DFT results

* Li<sub>2</sub>BaNb<sub>2</sub>O<sub>7</sub> in I4/mmm, #139: DFT (r2SCAN) electron band mass 0.45 m_e
* Bi<sub>2</sub>GeO<sub>5</sub> in Cmc2<sub>1</sub>, #36: DFT-PBEsol electron band mass 0.46 m_e
* C<sub>4</sub>H<sub>5</sub>NO<sub>3</sub> in P2<sub>1</sub>2<sub>1</sub>2<sub>1</sub>, #19, at 4 GPa: r2SCAN+rVV10 (remark: doubtful) electron band mass 4.58 m_e
* Pb2Hg2ZnSe5 in I-4m2, on the lattice of Cd2Hg2ZnSe5: DFT (r2SCAN) (remark: doubtful) electron band mass 0.42 m_e
* urea (CH<sub>4</sub>N<sub>2</sub>O), at 4 GPa: HISS electron band mass 0.79 m_e
* Mg3Cd3S4Se2 in P3m1: GAM electron band mass 0.20 m_e
* SrAl2PtO6 in R-3: DFT (r2SCAN) (remark: doubtful) electron band mass 2.27 m_e
* Sn2MgO3 in Pmn21, +2% biaxial strain in the (001) plane: DFT-PBEsol electron band mass 0.40 m_e
* C<sub>4</sub>H<sub>10</sub>Se in P1, #1, +0.5% biaxial strain in the (010) plane: r2SCAN+D3(BJ) (remark: doubtful) electron band mass 1.08 m_e
* C<sub>6</sub>H<sub>8</sub>B<sub>2</sub>Te<sub>4</sub> in P-1, #2: r2SCAN+rVV10 electron band mass 1.73 m_e
* Pb<sub>2</sub>TiSnO<sub>6</sub> in Pmm2, #25: mTASK electron band mass 0.68 m_e
* LiMgBN<sub>2</sub> in I-4m2, #119: hybrid DFT (HSE06) electron band mass 0.48 m_e